Calculated properties

CaMgAl (Imma) | SevenNet-0 (machine-learned potential) | K0: 42 GPa
Zr2Ti2PbP (zirconium titanium lead phosphide) (I4mm, No. 107) | MACE-MPA-0 (machine-learned potential) | K0: 136 GPa
Rb2LaBiTe4 (P2/m) | PBEsol | K0: 27 GPa
Cu2HgTiSSe3 (Cm, No. 8) | PBEsol | K0: 72 GPa